Simulation summary

Q: What does DFT (r2SCAN) give for Ta4Ir5Sb5 (space group I-4, #82) (for T = 600 K)?
A: The lattice thermal conductivity within one 100 nm grain (a) is 3.7 W/(m K), the lattice thermal conductivity within one 100 nm grain (b) is 3.7 W/(m K) and the lattice thermal conductivity within one 100 nm grain (c) is 4.0 W/(m K).

Task: estimate the DFT (r2SCAN) result for EuGa2Si2O8 (space group P-3, #147) (for T = 600 K).
Answer: lattice thermal conductivity within one 100 nm grain (a) 1.4 W/(m K), lattice thermal conductivity within one 100 nm grain (b) 1.4 W/(m K) and lattice thermal conductivity within one 100 nm grain (c) 1.1 W/(m K)

Task: estimate the r2SCAN+rVV10 result for KSb2 (space group C2/m, #12) (for T = 300 K).
Answer: lattice thermal conductivity within one 100 nm grain (a) 0.65 W/(m K), lattice thermal conductivity within one 100 nm grain (b) 1.4 W/(m K) and lattice thermal conductivity within one 100 nm grain (c) 0.59 W/(m K)

Task: estimate the DFT (r2SCAN) result for ZnGa4As4S (space group R3m, #160) (for T = 300 K).
Answer: lattice thermal conductivity within one 100 nm grain (a) 9.6 W/(m K), lattice thermal conductivity within one 100 nm grain (b) 9.6 W/(m K) and lattice thermal conductivity within one 100 nm grain (c) 6.0 W/(m K)

Task: estimate the DFT (r2SCAN) result for Na2TiO3 (space group C2/c) (at 300 K).
Answer: lattice thermal conductivity within one 100 nm grain (a) 6.5 W/(m K), lattice thermal conductivity within one 100 nm grain (b) 3.8 W/(m K) and lattice thermal conductivity within one 100 nm grain (c) 7.7 W/(m K)

Q: What does r2SCAN+U give for Ca2NiCoSi4O12 (space group C2, #5) (for T = 600 K)?
A: The lattice thermal conductivity within one 100 nm grain (a) is 2.7 W/(m K), the lattice thermal conductivity within one 100 nm grain (b) is 2.5 W/(m K) and the lattice thermal conductivity within one 100 nm grain (c) is 5.0 W/(m K).

Task: estimate the r2SCAN+U result for trirutile nickel antimonate (for T = 600 K).
Answer: lattice thermal conductivity within one 100 nm grain (a) 8.4 W/(m K), lattice thermal conductivity within one 100 nm grain (b) 8.4 W/(m K) and lattice thermal conductivity within one 100 nm grain (c) 9.3 W/(m K)

Task: estimate the DFT (r2SCAN) result for Gd2TiO5 (space group P21/c, #14) (for T = 600 K).
Answer: lattice thermal conductivity within one 100 nm grain (a) 1.3 W/(m K), lattice thermal conductivity within one 100 nm grain (b) 1.8 W/(m K) and lattice thermal conductivity within one 100 nm grain (c) 1.4 W/(m K)

Q: What does DFT (r2SCAN) give for Ti2Pd2InSb (space group I-42d, #122) (for T = 300 K)?
A: The lattice thermal conductivity within one 100 nm grain (a) is 5.7 W/(m K), the lattice thermal conductivity within one 100 nm grain (b) is 5.7 W/(m K) and the lattice thermal conductivity within one 100 nm grain (c) is 5.2 W/(m K).

Task: estimate the DFT (r2SCAN) result for magnesium germanium nitride (space group I-42d, #122) (for T = 300 K).
Answer: lattice thermal conductivity within one 100 nm grain (a) 25 W/(m K), lattice thermal conductivity within one 100 nm grain (b) 25 W/(m K) and lattice thermal conductivity within one 100 nm grain (c) 29 W/(m K)

Task: estimate the DFT (r2SCAN) result for CaPd(BO3)2 (space group R-3, #148) (for T = 600 K).
Answer: lattice thermal conductivity within one 100 nm grain (a) 6.3 W/(m K), lattice thermal conductivity within one 100 nm grain (b) 6.3 W/(m K) and lattice thermal conductivity within one 100 nm grain (c) 2.7 W/(m K)

Task: estimate the DFT (r2SCAN) result for Ag2ScAlO4 (space group P-3m1, #164) (for T = 300 K).
Answer: lattice thermal conductivity within one 100 nm grain (a) 14 W/(m K), lattice thermal conductivity within one 100 nm grain (b) 14 W/(m K) and lattice thermal conductivity within one 100 nm grain (c) 11 W/(m K)

Q: What does DFT (r2SCAN) give for NaLiNb2Se4 (space group P-3m1) (at 300 K)?
A: The lattice thermal conductivity within one 100 nm grain (a) is 7.8 W/(m K), the lattice thermal conductivity within one 100 nm grain (b) is 7.8 W/(m K) and the lattice thermal conductivity within one 100 nm grain (c) is 1.5 W/(m K).

Task: estimate the r2SCAN+rVV10 result for tetragonal thallium monoselenide (for T = 300 K).
Answer: lattice thermal conductivity within one 100 nm grain (a) 0.33 W/(m K), lattice thermal conductivity within one 100 nm grain (b) 0.33 W/(m K) and lattice thermal conductivity within one 100 nm grain (c) 0.88 W/(m K)

Task: estimate the DFT (r2SCAN) result for PdAlCr4S8 (space group I-4m2) (at 600 K).
Answer: lattice thermal conductivity within one 100 nm grain (a) 2.8 W/(m K), lattice thermal conductivity within one 100 nm grain (b) 2.8 W/(m K) and lattice thermal conductivity within one 100 nm grain (c) 2.4 W/(m K)

Task: estimate the DFT (r2SCAN) result for Mg2(BO3)F (space group Pnma, #62) (for T = 300 K).
Answer: lattice thermal conductivity within one 100 nm grain (a) 6.1 W/(m K), lattice thermal conductivity within one 100 nm grain (b) 10 W/(m K) and lattice thermal conductivity within one 100 nm grain (c) 5.4 W/(m K)

Task: estimate the DFT (r2SCAN) result for Mg3SeS2 (space group Immm, #71) (for T = 600 K).
Answer: lattice thermal conductivity within one 100 nm grain (a) 2.3 W/(m K), lattice thermal conductivity within one 100 nm grain (b) 2.1 W/(m K) and lattice thermal conductivity within one 100 nm grain (c) 1.9 W/(m K)

Q: What does r2SCAN+U give for 12R-Ba4CeMn3O12 (for T = 600 K)?
A: The lattice thermal conductivity within one 100 nm grain (a) is 1.5 W/(m K), the lattice thermal conductivity within one 100 nm grain (b) is 1.5 W/(m K) and the lattice thermal conductivity within one 100 nm grain (c) is 1.6 W/(m K).

Q: What does DFT (r2SCAN) give for Ba3Ho2Cu2PtO10 (space group C2/m, #12) (for T = 600 K)?
A: The lattice thermal conductivity within one 100 nm grain (a) is 1.7 W/(m K), the lattice thermal conductivity within one 100 nm grain (b) is 1.9 W/(m K) and the lattice thermal conductivity within one 100 nm grain (c) is 1.7 W/(m K).

Q: What does r2SCAN+U give for CrVMo2O6 (space group R3) (at 300 K)?
A: The lattice thermal conductivity within one 100 nm grain (a) is 12 W/(m K), the lattice thermal conductivity within one 100 nm grain (b) is 12 W/(m K) and the lattice thermal conductivity within one 100 nm grain (c) is 14 W/(m K).

Q: What does DFT (r2SCAN) give for Ag2BiAlS4 (space group Pmn21, #31) (for T = 300 K)?
A: The lattice thermal conductivity within one 100 nm grain (a) is 0.85 W/(m K), the lattice thermal conductivity within one 100 nm grain (b) is 0.38 W/(m K) and the lattice thermal conductivity within one 100 nm grain (c) is 0.47 W/(m K).

Task: estimate the r2SCAN+rVV10 result for NaHoSe2 (space group R-3m, #166) (for T = 600 K).
Answer: lattice thermal conductivity within one 100 nm grain (a) 2.0 W/(m K), lattice thermal conductivity within one 100 nm grain (b) 2.0 W/(m K) and lattice thermal conductivity within one 100 nm grain (c) 0.70 W/(m K)

Task: estimate the DFT (r2SCAN) result for LaAsP4 (space group P21/m, #11) (for T = 300 K).
Answer: lattice thermal conductivity within one 100 nm grain (a) 1.7 W/(m K), lattice thermal conductivity within one 100 nm grain (b) 3.5 W/(m K) and lattice thermal conductivity within one 100 nm grain (c) 2.7 W/(m K)

Task: estimate the DFT (r2SCAN) result for RuSbAs (space group Pmn21) (at 600 K).
Answer: lattice thermal conductivity within one 100 nm grain (a) 9.4 W/(m K), lattice thermal conductivity within one 100 nm grain (b) 7.0 W/(m K) and lattice thermal conductivity within one 100 nm grain (c) 7.8 W/(m K)